{"compound": "hydroxylated m-ZrO2(-111) slab carrying 4.5 bridging OH per nm²", "system": "reaction O-H* + MoO2Cl2 → O-MoO2Cl* + HCl at a full inhibitor layer of (dimethylamino)trimethylsilane (bound by SiMe3(NMe2) + H* → SiC3H9* + C2H7N; 3.0 per nm²), 10 Pa gas pressure, 1.33 nm² cell", "method": "transition-state theory on r2SCAN+rVV10", "remark": "not checked against measurements; from a constrained structure, not a true saddle; the top may be a constrained point on the way into the layer; with estimated vibrations", "log10 of the forward prefactor in s⁻¹ at 400 °C, with the adsorbed state as the initial state": 11.3, "base-10 logarithm of the unimolecular rate constant from the adsorbed state in s⁻¹ at 400 °C": 3.1}
{"compound": "gas-phase reaction [LiI]2 → 2 LiI", "method": "r2SCAN-D4//PBE0-D3(BJ)", "298 K dissociation enthalpy [kJ mol⁻¹]": 183.0}
{"compound": "gas-phase ligand exchange Ni(CH2CHCH2)Cp + SiH2Cl2 → NiCpCl + SiH2ClCH2CHCH2", "method": "transition-state theory with Eckart tunneling on r2SCAN-D4//ωB97X-D3(BJ)", "remark": "not checked against measurements; needs a change of spin, so may be far slower", "log10 k_HPL (triplet pathway, T = 100 °C, k in cm³/molecule/s)": -29.4, "log10 k_HPL (triplet pathway, T = 200 °C, k in cm³/molecule/s)": -26.3, "log10 k_HPL (triplet pathway, T = 300 °C, k in cm³/molecule/s)": -24.2, "log10 k_HPL (triplet pathway, T = 400 °C, k in cm³/molecule/s)": -22.7}
{"compound": "(101) surface of α-cristobalite SiO2 with a single-silanol density of 4.9 nm⁻²", "system": "surface O atom (bonded to H and Si, and to Mo of the adsorbate; 0.3 Å below the adsorbate-free surface's top heavy atom) beside the adsorbed product of the step O-MoOCl3* + H → O-MoOCl2* + HCl (earlier: MoOCl4 binds at O-H and loses Cl as HCl), surface coverage 0.61 nm⁻²", "method": "r2SCAN on r2SCAN+rVV10 geometries", "remark": "the product may have lower forms", "atoms-in-molecules (AIM) charge on O in the ground state [e]": -1.46, "atoms-in-molecules (AIM) charge on O with the core vacancy present and its charge counted [e]": -0.90}
{"compound": "reaction Ru(acac)(CO)2* → Ru(acac)(CO)* + CO* on Ru(10-15)", "system": "acac: acetylacetonate", "method": "rev-vdW-DF2", "remark": "this method missed its lab check; the barrier may be too low, as DFT didn't follow the whole path", "forward barrier E_a,fwd, referenced to the adsorbed reactant [eV]": 0.27}
{"compound": "gas-phase reaction SiMe2(NMe2)2 + HF → SiMe2F(NMe2) + HNMe2", "method": "r2SCAN-D4//PBE0-D3(BJ)", "remark": "not checked against measurements; the barrier from the reactants' complex may be much higher", "one-step activation enthalpy at 298 K relative to the separated reactants [kJ mol⁻¹]": 0.7}
{"compound": "Al_Ti in TiSi2(131) (C54 phase, Si/Ti termination, site depth 0.6 Å)", "system": "axes chosen so that a < b < c", "method": "rev-vdW-DF2", "remark": "this method missed its lab check on pure metals", "substitution energy of Al for Ti relative to bulk Al and bulk Ti [eV]": 2.00, "segregation energy ΔE_seg referenced to a like site 4.6 Å beneath the surface (negative values favour this site) [eV]": -0.69}
{"compound": "wurtzite GaN with 8.33% Ca and 8.33% Ti on the cation sublattice", "system": "unstressed single-domain crystal, disorder represented by a single Ga40Ca4Ti4N48 quasirandom cell", "method": "r²SCAN", "remark": "the same calculation in r2SCAN+rVV10 missed its lab check", "piezoelectric coefficient d33 [pm/V]": 4.9, "piezoelectric coefficient d31 [pm/V]": -1.9, "piezoelectric coefficient d15 [pm/V]": -3.3, "clamped-film piezoelectric coefficient d33,f along c [pm/V]": 3.60}